At the r2SCAN level, an O atom (of a hydroxyl; neighbours Ga at 1.88 Å (which has 4 O), Zn at 1.93 Å (4 O); H at 1.005 Å; 1.0 Å from the defect) at interstitial H (charge +1; as a hydroxyl; nearest metals Ga at 2.5 Å, Zn at 2.5 Å, Zn at 2.9 Å, In at 3.1 Å and In at 3.4 Å) in InGaZnO4 in a low-density amorphous state at 5.24 g/cm³ (remark: such values missed their lab check; a learned potential made the glass) shows a NQCC C_Q for ¹⁷O of 6.98 MHz and an asymmetry η_Q of the quadrupole coupling tensor of 0.41.
At the DD-r²SCAN level, sulfur replacing oxygen (S_{O}) in alpha-quartz SiO2 (P3_221) (net magnetization 1 μB (q = +1), 0 μB (q = 0)) (remark: such barriers missed their lab check, and real ones can be far lower) shows a height of the crossing point above the initial-state minimum in the configuration coordinate diagram, hole capture at q = 0 of 1.07 eV and an E_b (Marcus), hole capture, q = 0 of 0.91 eV.